## Ir at the Σ5 (310)[001] symmetric tilt grain boundary in bcc Mo, one solute atom per 0.78 nm²
r2SCAN results
remark: not checked against measurements
surface segregation energy from a substitutional site in bulk Mo, solute left at its as-cleaved site (negative if bound): -1.13 eV